Relaxed structures from a DFT study of interstitial H near the interface of pseudomorphic Al0.5Ga0.5N on GaN(0001)

They can include metastable forms and reference structures, such as a clean host or a free molecule. Learned potentials proposed many of the starting structures, and made any amorphous part.

A periodic cell (Al80Ga240HN320, charge +1), relaxed in HSE06:
641
Lattice="12.7344 11.0283 0 -12.7344 11.0283 0 0 0 25.6158" pbc="T T T"
N -0.001 1.831 0.722
N -4.777 4.596 0.679
N -1.591 4.596 0.722
N 1.582 4.562 0.655
N 4.782 4.565 0.698
N -6.373 7.351 0.679
N -3.191 7.355 0.721
N -0.035 7.362 0.655
N 6.395 7.363 0.655
N -11.141 10.109 0.723
N -7.963 10.106 0.679
N -4.776 10.109 0.723
N -1.599 10.111 0.677
N 1.568 10.132 0.698
N 4.797 10.13 0.655
N 7.964 10.113 0.722
N 11.14 10.107 0.678
N -9.554 12.86 0.677
N -6.364 12.86 0.722
N -3.188 12.866 0.679
N -0.005 12.875 0.722
N 3.181 12.867 0.678
N 6.374 12.874 0.722
N 9.549 12.866 0.679
N -4.778 15.622 0.678
N -1.592 15.627 0.723
N 1.588 15.623 0.679
N 4.777 15.626 0.724
N -3.175 18.384 0.722
N -0.001 18.38 0.679
N 3.184 18.382 0.724
N 3.184 7.354 0.82
Ga 1.498 6.38 1.238
Ga -3.193 3.673 1.331
Ga -0.009 3.661 1.344
Ga 3.178 3.66 1.325
Ga -4.788 6.432 1.332
Ga -1.61 6.434 1.344
Ga 4.867 6.386 1.254
Ga -9.547 9.192 1.346
Ga -6.375 9.186 1.332
Ga -3.184 9.194 1.345
Ga -0.017 9.195 1.325
Ga 6.372 9.194 1.326
Ga 9.559 9.194 1.345
Ga 3.188 9.296 1.254
Ga -11.139 11.945 1.345
Ga -7.964 11.939 1.331
Ga -4.769 11.946 1.345
Ga -1.601 11.948 1.331
Ga 11.134 11.94 1.332
Ga 1.587 11.971 1.344
Ga 4.778 11.966 1.331
Ga 7.966 11.954 1.345
Ga -6.351 14.69 1.344
Ga -3.186 14.701 1.331
Ga 0.002 14.714 1.345
Ga 3.178 14.707 1.331
Ga 6.372 14.714 1.345
Ga -4.759 17.456 1.331
Ga -1.582 17.466 1.345
Ga 1.587 17.46 1.332
Ga 4.778 17.466 1.346
Ga -0.005 20.215 1.332
N 1.55 6.41 3.232
N 4.809 6.415 3.243
Ga 3.178 7.35 3.177
N 3.184 9.231 3.243
N -3.186 3.675 3.293
N 0.002 3.678 3.301
N 3.181 3.68 3.288
N -4.779 6.433 3.293
N -1.59 6.436 3.301
N -9.55 9.192 3.302
N -6.37 9.19 3.294
N -3.181 9.191 3.301
N 0.001 9.187 3.288
N 6.36 9.187 3.289
N 9.55 9.191 3.301
N -11.142 11.95 3.301
N -7.962 11.948 3.293
N -4.774 11.949 3.301
N -1.594 11.946 3.293
N 1.592 11.946 3.301
N 4.772 11.944 3.293
N 7.959 11.948 3.301
N 11.139 11.946 3.293
N -6.369 14.707 3.301
N -3.187 14.704 3.293
N 0.001 14.706 3.302
N 3.181 14.702 3.293
N 6.368 14.706 3.301
N -4.781 17.462 3.293
N -1.591 17.463 3.302
N 1.589 17.461 3.294
N 4.776 17.463 3.302
N -0.003 20.218 3.294
Ga -0.003 1.834 3.931
Ga -4.776 4.597 3.934
Ga -1.596 4.594 3.931
Ga 1.593 4.586 3.934
Ga 4.771 4.586 3.932
Ga -6.369 7.353 3.934
Ga -3.19 7.353 3.931
Ga -0.008 7.359 3.934
Ga 6.373 7.359 3.935
Ga -11.144 10.108 3.93
Ga -7.96 10.109 3.934
Ga -4.778 10.108 3.93
Ga -1.595 10.112 3.934
Ga 1.581 10.112 3.932
Ga 4.783 10.113 3.935
Ga 7.96 10.111 3.931
Ga 11.143 10.109 3.934
Ga -9.551 12.863 3.933
Ga -6.369 12.863 3.93
Ga -3.184 12.867 3.934
Ga -0.004 12.869 3.931
Ga 3.183 12.869 3.934
Ga 6.367 12.869 3.931
Ga 9.551 12.867 3.934
Ga -4.774 15.623 3.934
Ga -1.594 15.624 3.931
Ga 1.592 15.625 3.934
Ga 4.773 15.624 3.93
Ga -3.182 18.381 3.931
Ga 0.001 18.382 3.934
Ga 3.181 18.38 3.93
H 3.198 7.361 5.139
N -0.001 1.838 5.889
N -4.775 4.596 5.891
N -1.592 4.596 5.89
N 1.591 4.601 5.891
N 4.774 4.601 5.89
N 0.004 7.35 5.891
N 6.361 7.35 5.892
N -6.368 7.353 5.891
N -3.185 7.353 5.889
N -11.144 10.111 5.889
N -7.96 10.111 5.891
N -4.776 10.109 5.889
N -1.588 10.107 5.891
N 1.596 10.106 5.89
N 4.769 10.107 5.892
N 7.953 10.107 5.89
N 11.14 10.11 5.891
N -9.552 12.872 5.891
N -6.369 12.866 5.889
N -3.184 12.866 5.891
N -0.003 12.866 5.889
N 3.183 12.865 5.892
N 6.367 12.866 5.889
N 9.55 12.866 5.891
N -4.777 15.624 5.892
N -1.594 15.624 5.889
N 1.591 15.623 5.891
N 4.774 15.623 5.889
N -3.185 18.381 5.889
N -0.001 18.381 5.891
N 3.182 18.381 5.889
N 3.185 7.354 6.144
Ga -3.186 3.676 6.527
Ga -0.006 3.67 6.528
Ga 3.183 3.676 6.534
Ga -4.778 6.434 6.526
Ga -1.601 6.432 6.528
Ga -9.552 9.19 6.525
Ga -6.368 9.191 6.526
Ga -3.186 9.191 6.527
Ga -0.001 9.191 6.534
Ga 6.367 9.191 6.535
Ga 9.55 9.191 6.527
Ga -11.144 11.946 6.527
Ga -7.96 11.947 6.527
Ga -4.776 11.946 6.526
Ga -1.593 11.948 6.527
Ga 7.958 11.947 6.527
Ga 11.141 11.946 6.527
Ga 1.587 11.955 6.528
Ga 4.778 11.956 6.528
Ga -6.364 14.697 6.528
Ga -3.183 14.704 6.527
Ga -0.002 14.706 6.526
Ga 3.183 14.707 6.527
Ga 6.366 14.706 6.526
Ga -4.768 17.461 6.529
Ga -1.591 17.462 6.526
Ga 1.591 17.462 6.525
Ga 4.773 17.462 6.525
Ga -0.001 20.219 6.526
Ga 1.538 6.403 6.591
Ga 4.83 6.401 6.596
Ga 3.182 9.255 6.595
N -3.184 3.677 8.483
N 0 3.676 8.486
N 3.183 3.679 8.489
N -4.776 6.434 8.482
N -1.593 6.434 8.486
N 1.581 6.428 8.524
N 4.784 6.427 8.529
N -9.552 9.191 8.484
N -6.368 9.191 8.482
N -3.184 9.19 8.485
N 0.001 9.189 8.489
N 3.182 9.202 8.529
N 6.364 9.189 8.489
N 9.548 9.19 8.485
N -11.144 11.948 8.485
N -7.96 11.948 8.483
N -4.777 11.947 8.485
N -1.593 11.947 8.483
N 1.589 11.947 8.487
N 4.775 11.947 8.484
N 7.957 11.947 8.485
N 11.141 11.947 8.482
N -6.37 14.704 8.487
N -3.186 14.705 8.483
N -0.002 14.705 8.485
N 3.182 14.703 8.483
N 6.366 14.705 8.485
N -4.777 17.463 8.485
N -1.593 17.462 8.484
N 1.591 17.461 8.482
N 4.774 17.461 8.484
N -0.001 20.219 8.482
Ga -0.003 1.835 9.122
Ga -4.776 4.597 9.118
Ga -1.595 4.594 9.123
Ga 1.589 4.585 9.14
Ga 4.776 4.583 9.144
Ga -6.368 7.353 9.117
Ga -3.189 7.352 9.122
Ga -0.011 7.356 9.14
Ga 3.181 7.352 9.146
Ga 6.378 7.356 9.142
Ga -11.145 10.108 9.12
Ga -7.96 10.109 9.117
Ga -4.778 10.108 9.12
Ga -1.594 10.111 9.121
Ga 1.581 10.117 9.144
Ga 4.784 10.118 9.142
Ga 7.959 10.11 9.124
Ga 11.143 10.11 9.118
Ga -9.551 12.865 9.121
Ga -6.369 12.863 9.122
Ga -3.184 12.867 9.118
Ga -0.004 12.868 9.122
Ga 3.183 12.868 9.121
Ga 6.366 12.868 9.122
Ga 9.551 12.867 9.118
Ga -4.775 15.624 9.121
Ga -1.594 15.623 9.121
Ga 1.591 15.625 9.117
Ga 4.773 15.623 9.12
Ga -3.183 18.38 9.122
Ga 0.001 18.381 9.117
Ga 3.181 18.38 9.119
N -0.004 1.837 11.081
N -4.774 4.597 11.074
N -1.595 4.594 11.082
N 1.593 4.593 11.089
N 4.771 4.59 11.096
N -6.367 7.354 11.073
N -3.188 7.351 11.081
N -0.002 7.355 11.089
N 3.18 7.351 11.097
N 6.371 7.355 11.09
N -11.147 10.108 11.079
N -7.958 10.111 11.073
N -4.779 10.108 11.079
N -1.591 10.111 11.076
N 1.585 10.11 11.096
N 4.779 10.112 11.09
N 7.955 10.108 11.082
N 11.143 10.11 11.074
N -9.55 12.867 11.076
N -6.371 12.865 11.081
N -3.183 12.868 11.074
N -0.004 12.865 11.081
N 3.184 12.867 11.076
N 6.363 12.865 11.081
N 9.551 12.868 11.074
N -4.775 15.625 11.076
N -1.596 15.622 11.079
N 1.592 15.624 11.073
N 4.771 15.622 11.079
N -3.187 18.379 11.081
N 0.001 18.382 11.073
N 3.18 18.379 11.078
Ga -3.188 3.675 11.719
Ga -0.003 3.675 11.715
Ga 3.18 3.67 11.731
Ga -4.78 6.432 11.718
Ga -1.595 6.433 11.715
Ga 1.586 6.431 11.73
Ga 4.778 6.433 11.72
Ga -9.551 9.191 11.706
Ga -6.371 9.189 11.717
Ga -3.184 9.191 11.709
Ga -0.008 9.191 11.731
Ga 3.184 9.194 11.72
Ga 6.367 9.191 11.732
Ga 9.552 9.191 11.709
Ga -11.143 11.947 11.709
Ga -7.962 11.945 11.72
Ga -4.775 11.947 11.708
Ga -1.596 11.947 11.72
Ga 7.96 11.949 11.709
Ga 11.138 11.945 11.719
Ga 1.591 11.953 11.715
Ga 4.772 11.95 11.726
Ga -6.364 14.703 11.715
Ga -3.187 14.703 11.719
Ga 0 14.707 11.708
Ga 3.18 14.704 11.719
Ga 6.368 14.707 11.708
Ga -4.775 17.459 11.726
Ga -1.59 17.463 11.707
Ga 1.588 17.46 11.717
Ga 4.775 17.463 11.706
Ga -0.004 20.217 11.717
N -3.215 3.659 13.686
N 0.028 3.693 13.667
N 3.152 3.658 13.694
N -4.807 6.416 13.685
N 1.56 6.416 13.694
N -1.563 6.45 13.667
N 4.805 6.451 13.671
N -9.521 9.208 13.66
N -6.399 9.173 13.684
N -3.154 9.208 13.663
N -0.032 9.174 13.694
N 3.213 9.209 13.671
N 6.337 9.174 13.694
N 9.58 9.208 13.663
N -7.99 11.93 13.686
N -1.623 11.93 13.686
N 4.744 11.931 13.691
N 11.111 11.93 13.685
N -11.113 11.965 13.663
N -4.746 11.965 13.661
N 1.621 11.966 13.667
N 7.988 11.965 13.663
N -6.337 14.722 13.667
N -3.215 14.687 13.686
N 0.029 14.722 13.661
N 3.152 14.687 13.685
N 6.397 14.723 13.661
N -4.806 17.444 13.691
N 1.56 17.444 13.684
N -1.562 17.479 13.661
N 4.805 17.479 13.66
N -0.031 20.201 13.684
Ga 0.001 1.838 14.282
Al -4.778 4.595 14.266
Ga -1.592 4.596 14.284
Al 1.589 4.594 14.273
Ga 4.777 4.596 14.287
Al -6.37 7.352 14.266
Ga -3.184 7.354 14.282
Al -0.004 7.351 14.273
Ga 3.185 7.354 14.288
Al 6.366 7.352 14.274
Ga -11.141 10.11 14.279
Al -7.962 10.108 14.266
Ga -4.775 10.111 14.28
Al -1.596 10.11 14.271
Ga 1.592 10.112 14.287
Al 4.774 10.11 14.274
Ga 7.962 10.112 14.284
Al 11.141 10.109 14.267
Al -9.553 12.864 14.271
Ga -6.366 12.866 14.282
Al -3.186 12.866 14.267
Ga 0 12.869 14.282
Al 3.181 12.868 14.271
Ga 6.369 12.869 14.282
Al 9.549 12.866 14.267
Al -4.777 15.622 14.271
Ga -1.59 15.625 14.28
Al 1.589 15.624 14.266
Ga 4.777 15.626 14.279
Ga -3.181 18.382 14.282
Al -0.002 18.38 14.266
Ga 3.185 18.382 14.278
N 0.028 1.855 16.24
N -4.809 4.577 16.162
N -1.565 4.612 16.241
N 1.558 4.577 16.169
N 4.803 4.612 16.244
N -6.401 7.334 16.162
N -0.033 7.334 16.169
N 6.334 7.334 16.169
N -3.156 7.369 16.24
N 3.211 7.369 16.245
N -11.115 10.126 16.237
N -7.993 10.09 16.162
N -4.748 10.126 16.238
N -1.626 10.091 16.166
N 1.619 10.126 16.244
N 4.742 10.091 16.169
N 7.987 10.126 16.241
N 11.109 10.091 16.162
N -9.584 12.847 16.166
N -3.217 12.848 16.163
N 3.15 12.848 16.166
N 9.517 12.848 16.163
N -6.34 12.883 16.24
N 0.027 12.884 16.24
N 6.395 12.884 16.24
N -4.809 15.605 16.166
N -1.564 15.64 16.238
N 1.558 15.605 16.162
N 4.803 15.641 16.237
N -3.156 18.397 16.24
N -0.033 18.362 16.162
N 3.211 18.397 16.236
Ga -3.195 3.671 16.805
Al 0.004 3.679 16.804
Ga 3.173 3.67 16.809
Ga -4.787 6.428 16.805
Al -1.589 6.436 16.804
Ga 1.581 6.428 16.811
Al 4.78 6.436 16.807
Al -9.547 9.193 16.8
Ga -6.378 9.185 16.805
Al -3.181 9.194 16.802
Ga -0.011 9.186 16.809
Al 3.188 9.194 16.807
Ga 6.357 9.186 16.81
Al 9.556 9.194 16.802
Al -11.139 11.949 16.802
Ga -7.969 11.941 16.806
Ga -1.603 11.943 16.806
Ga 4.766 11.943 16.808
Ga 11.132 11.942 16.805
Al -4.771 11.95 16.801
Al 1.596 11.952 16.804
Al 7.964 11.951 16.802
Al -6.363 14.707 16.804
Ga -3.193 14.699 16.806
Al 0.005 14.709 16.801
Ga 3.173 14.701 16.805
Al 6.371 14.709 16.801
Ga -4.784 17.457 16.808
Al -1.587 17.465 16.801
Ga 1.582 17.457 16.804
Al 4.779 17.465 16.8
Ga -0.01 20.213 16.805
N 0.033 3.696 18.699
N -1.559 6.454 18.699
N 4.808 6.454 18.703
N -9.518 9.21 18.695
N -3.152 9.21 18.696
N 3.217 9.21 18.703
N 9.585 9.21 18.696
N -11.11 11.966 18.696
N -4.742 11.967 18.696
N 1.625 11.968 18.699
N 7.992 11.968 18.696
N -6.334 14.724 18.699
N 0.033 14.725 18.695
N 6.4 14.725 18.695
N -1.558 17.481 18.695
N 4.808 17.482 18.695
N -3.217 3.658 18.765
N 3.151 3.658 18.771
N -4.809 6.415 18.764
N 1.56 6.416 18.772
N -6.4 9.172 18.764
N -0.032 9.172 18.771
N 6.335 9.172 18.771
N -7.991 11.928 18.765
N -1.625 11.93 18.765
N 4.743 11.93 18.768
N 11.11 11.929 18.765
N -3.215 14.686 18.765
N 3.151 14.688 18.764
N -4.808 17.444 18.768
N 1.559 17.444 18.764
N -0.032 20.2 18.764
Ga 0.007 1.841 19.331
Al -4.783 4.593 19.331
Ga -1.587 4.599 19.331
Al 1.584 4.592 19.335
Ga 4.784 4.6 19.335
Al -6.375 7.349 19.331
Al -0.007 7.349 19.335
Al 6.361 7.349 19.336
Ga -3.179 7.358 19.331
Ga 3.191 7.357 19.338
Ga -11.135 10.113 19.332
Al -7.966 10.105 19.331
Ga -4.769 10.114 19.332
Al -1.601 10.108 19.331
Ga 1.599 10.116 19.335
Al 4.768 10.107 19.336
Ga 7.969 10.116 19.331
Al 11.137 10.106 19.331
Al -9.557 12.86 19.331
Ga -6.36 12.869 19.331
Al -3.191 12.864 19.331
Ga 0.006 12.873 19.331
Al 3.177 12.866 19.331
Ga 6.376 12.873 19.331
Al 9.545 12.864 19.332
Al -4.78 15.62 19.331
Ga -1.584 15.629 19.332
Al 1.585 15.622 19.331
Ga 4.782 15.63 19.332
Ga -3.174 18.386 19.331
Al -0.006 18.378 19.331
Ga 3.191 18.385 19.332
N -4.812 4.576 21.225
N 1.555 4.577 21.232
N -6.404 7.333 21.224
N -0.035 7.33 21.232
N 6.331 7.331 21.232
N -7.995 10.088 21.225
N -1.631 10.091 21.224
N 4.738 10.09 21.232
N 11.108 10.089 21.225
N -9.587 12.843 21.224
N -3.22 12.847 21.225
N 9.516 12.847 21.225
N 3.148 12.85 21.224
N -4.809 15.602 21.224
N 1.556 15.605 21.225
N -0.035 18.361 21.224
N 0.029 1.854 21.293
N -1.565 4.612 21.293
N 4.806 4.614 21.302
N -3.156 7.371 21.293
N 3.213 7.37 21.307
N -11.113 10.126 21.294
N -4.747 10.127 21.294
N 1.623 10.128 21.302
N 7.991 10.129 21.293
N -6.338 12.882 21.294
N 0.028 12.886 21.294
N 6.398 12.886 21.294
N -1.562 15.642 21.294
N 4.805 15.642 21.294
N -3.152 18.399 21.294
N 3.213 18.398 21.294
Ga -3.197 3.67 21.86
Al -0.001 3.676 21.857
Ga 3.173 3.664 21.852
Ga -4.788 6.428 21.86
Al -1.594 6.434 21.857
Ga 1.581 6.428 21.864
Al 4.779 6.436 21.868
Al -9.547 9.193 21.862
Ga -6.379 9.184 21.86
Al -3.182 9.194 21.861
Ga -0.016 9.188 21.852
Al 3.188 9.194 21.868
Ga 6.362 9.188 21.852
Al 9.557 9.194 21.861
Al -11.139 11.947 21.861
Ga -7.969 11.939 21.859
Al -4.771 11.949 21.861
Ga -1.604 11.944 21.859
Ga 4.765 11.949 21.855
Ga 11.131 11.941 21.86
Al 1.596 11.957 21.857
Al 7.964 11.952 21.861
Al -6.358 14.704 21.857
Ga -3.192 14.698 21.86
Al 0.005 14.71 21.861
Ga 3.173 14.703 21.86
Al 6.371 14.71 21.861
Ga -4.78 17.453 21.855
Al -1.585 17.465 21.861
Ga 1.582 17.457 21.861
Al 4.779 17.466 21.862
Ga -0.01 20.212 21.86
N 3.149 3.648 23.811
N -3.22 3.657 23.821
N 0.028 3.692 23.752
N -4.812 6.414 23.82
N 1.559 6.415 23.843
N -1.565 6.45 23.752
N 4.807 6.455 23.779
N -9.517 9.21 23.759
N -6.402 9.17 23.82
N -3.151 9.21 23.758
N -0.042 9.175 23.811
N 3.217 9.208 23.779
N 6.339 9.175 23.812
N 9.587 9.211 23.758
N -7.993 11.926 23.82
N -1.627 11.93 23.82
N 4.741 11.936 23.814
N 11.106 11.926 23.82
N -11.11 11.965 23.758
N -4.74 11.966 23.758
N 1.625 11.977 23.753
N 7.994 11.97 23.758
N -6.326 14.72 23.753
N -3.216 14.685 23.82
N 0.034 14.728 23.758
N 3.149 14.688 23.821
N 6.401 14.728 23.758
N -4.803 17.439 23.814
N 1.558 17.443 23.82
N -1.555 17.482 23.758
N 4.809 17.483 23.758
N -0.034 20.199 23.821
Ga 0.002 1.835 24.383
Al -4.781 4.595 24.394
Ga -1.591 4.596 24.382
Al 1.584 4.573 24.372
Ga 4.783 4.576 24.36
Al -6.374 7.351 24.394
Ga -3.186 7.356 24.383
Al -0.023 7.358 24.372
Ga 3.187 7.355 24.393
Al 6.381 7.358 24.372
Ga -11.138 10.11 24.386
Al -7.964 10.105 24.394
Ga -4.773 10.111 24.385
Al -1.603 10.111 24.391
Ga 1.579 10.127 24.36
Al 4.787 10.121 24.372
Ga 7.971 10.117 24.382
Al 11.14 10.106 24.394
Al -9.555 12.856 24.391
Ga -6.361 12.863 24.383
Al -3.189 12.865 24.393
Ga 0.001 12.876 24.383
Al 3.18 12.87 24.391
Ga 6.374 12.875 24.383
Al 9.547 12.865 24.394
Al -4.776 15.62 24.391
Ga -1.586 15.628 24.385
Al 1.588 15.624 24.394
Ga 4.78 15.629 24.385
Ga -3.173 18.384 24.383
Al -0.002 18.379 24.394
Ga 3.188 18.384 24.386
